HfS2(110) surface (I-42d, tetragonal), 7.8-Å-thick slab | DFT (PBEsol) (remark: doubtful: the cells may differ in a second way, such as a distortion that only some of them made, so their differences needn't come from the stated change) | calculated E_g^dir: 1.836 eV
L12 Co3Al | EAM (force field) | mean atomic volume: 12.4 Å^3/atom
FePd (R-3m, rhombohedral), Ag substitutional on Pd (Ag(Pd)), dopant: Ag, 6.25% | DFT (PBE) | lattice parameter a: 2.722 Å | unit-cell edge length c: 13.09 Å | mean dopant–neighbour distance over the 12 closest atoms: 2.724 Å | volumetric strain based on volume per atom: 0.539 %
Ba2H3NO6 (P-62m, hexagonal), neutral vacant H site (Va(H)), cell size N_atoms = 24 | DFT (PBEsol) | average nearest-neighbor outward relaxation at the defect site: 0.155 Å | maximum host-atom displacement: 0.155 Å
CoCuSi2 (Pmc21, orthorhombic), Pd substitutional on Co (Pd(Co)), 1 in every 8 substituted | SevenNet-0 (machine-learned potential) (remark: doubtful: it relaxed to a cell whose proportions differ from the given one's by over 8%) | substitution energy: 0.35 eV
CeNi2Ge2 (I4/mmm) | DFT (PBEsol) | mean atomic volume: 16.0 Å^3/atom
BaMn2P2(101) surface (I4/mmm, tetragonal), 3.6-Å-thick slab | DFT (PBEsol) | DOS near E_F (about ±0.2 eV): 0.902 states/eV per atom | spin polarization near the Fermi level: -57.98 % | maximum site-projected spin moment: 2.737 Bohr magnetons
PbCdSeTe(11-20) surface (R3m, rhombohedral), 4.4-Å-thick slab | DFT (PBE) | CBM depth below vacuum: 3.22 eV
beta-Si3N4, neutral vacant Si site (Va(Si)), cell size N_atoms = 28 | hybrid DFT (HSE06) | calculated largest energy gap near the Fermi level: 4.160 eV | calculated highest occupied to lowest unoccupied eigenvalue gap: 0.000 eV | total spin moment per cell: 2.001 Bohr magnetons | maximum site-projected spin moment: 0.778 Bohr magnetons; vs observed: undoped Si3N4 (amorphous): band gap 5.0 eV (approximate value)
CoNiAl2(001) surface (P21, monoclinic), 13.7-Å-thick slab | DFT (PBEsol) | vacuum work function: 4.52 eV
TiMoN(110) surface (I41md, tetragonal), 7.4-Å-thick slab | DFT (PBEsol) | surface formation energy: 2.97 J/m^2
TaVNbWO8 (Imm2, orthorhombic) | PET-OMat-S (machine-learned potential) (remark: doubtful: the cell and its end members may not have kept one structure) | excess enthalpy over a mechanical mixture of Imm2 Ta2NbWO8 and Imm2 V2NbWO8: -47.25 meV per atom